{"formula": "shorted capacitor of wurtzite Al0.67Sc0.33N (0001) on Pt(111) and under Ti-ended TiN(111)", "case": "8 cation planes thick, ordered alloy with zigzag chains of the rarer cation, fcc Pt and rock-salt TiN strained to fit the film, abrupt single-domain model, polarized away from the top interface", "xc": "r2SCAN+rVV10", "remark": "not checked against measurements", "mean out-of-plane polar shift between the cation and anion sublattices in the bulk [angstrom]": 0.50}
{"formula": "short-circuited TaN(111)/HfO2(001)/TaN(111) capacitor with a polar Pca2_1 film and Ta-terminated electrodes", "case": "thickness: 8 cation planes, electrodes: TaN (B1) strained to the film, model: abrupt single-domain, P reference: cubic fluorite", "xc": "r2SCAN+rVV10", "remark": "not checked against measurements", "mean out-of-plane polar shift between the cation and anion sublattices in the bulk [angstrom]": 0.29}
{"formula": "a shorted capacitor of wurtzite Al0.75Sc0.25N (0001) between Ta-ended TaN(111) electrodes", "case": "8 cation planes thick, ordered alloy with zigzag chains of the rarer cation, rock-salt TaN strained to fit the film, abrupt single-domain model", "xc": "r2SCAN+rVV10", "remark": "not checked against measurements", "mean out-of-plane polar shift between the cation and anion sublattices in the bulk [angstrom]": 0.55}
{"formula": "FE ZrO2(111) (Pca2_1) between (111)-oriented molybdenum plates with no voltage across them", "case": "body-centred cubic Mo strained onto a film of 6 cation planes, atomically abrupt contacts, single-domain state, zero of polarisation at cubic fluorite", "xc": "r2SCAN+rVV10", "remark": "not checked against measurements", "mean out-of-plane polar shift between the cation and anion sublattices in the bulk [angstrom]": 0.17}